Computed values

According to r2SCAN meta-GGA, an O atom (bonded to 2 In and 1 Ga; 3.76 Å from the defect) at interstitial H (charge +1; as a hydroxyl; nearest metals Ga at 2.3 Å, Ga at 2.3 Å, Zn at 2.5 Å, In at 2.9 Å and In at 3.0 Å) in a-InGaZnO4 at a low density of 5.53 g/cm³ (remark: such values missed their lab check; a learned potential made the glass; includes a lasting rearrangement of the glass) has a ¹⁷O C_Q of 5.47 MHz and an asymmetry ηQ of the quadrupole coupling tensor of 0.22.